## SrCo$_2$As$_2$ (strontium cobalt arsenide) (I4/mmm, #139), (101) slab, slab thickness = 7.5 Å
AM05 results
magnetic moment: 0.00 μB/atom